Calculated properties

| formula | case | method | remark | result |
|---|---|---|---|---|
| the gas-phase reaction Al(NHtBu)3 → Al(NHtBu)2 + NHtBu | - | a collision-limit estimate on ωB97M(2)//PBE0-D3(BJ) | not checked against measurements | log10 of an upper bound on the high-pressure rate constant in s⁻¹ (200 °C) -24.5; log10 of an upper bound on the high-pressure rate constant in s⁻¹ (300 °C) -16.5; log10 of an upper bound on the high-pressure rate constant in s⁻¹ (400 °C) -10.8 |
| the reaction CH2CO* → CH2* + CO* on Rh(211) | - | harmonic transition-state theory on rev-vdW-DF2 | this method missed its lab check on barriers | log10 of the forward rate constant in s⁻¹ (200 °C) 10.7; log10 of the forward rate constant in s⁻¹ (300 °C) 11.4; log10 of the forward rate constant in s⁻¹ (400 °C) 11.9; log10 of the backward rate constant in s⁻¹ (300 °C, per site at unit coverages) 3.4; log10 of the reaction probability per collision from the gas (300 °C) 0.0 |
| gas-phase dissociative ionization e⁻ + PhCOOH → C7H5O2 (SMILES [O]C(=O)c1ccccc1) + H⁺ + 2 e⁻ | parent molecule: benzoic acid | r2SCAN-D4//ωB97X-D3(BJ) | - | thermochemical threshold energy at 0 K 17.86 eV |
| 4-formula-unit perovskite SrTiO$_{3}$ cell containing 2 H in interstitial positions and 1 vacant Sr site | stress-free monoclinic Cm phase, most stable ordering found, pseudocubic frame with a ≤ b ≤ c | GGA-PBEsol | not checked against measurements; the cell is polar, so this may be a frozen ferroelectric's response; omits the quantum motion that keeps real SrTiO3 non-polar; includes local shifts around the defects | ionic polarization from formal charges 22.3 μC/cm² |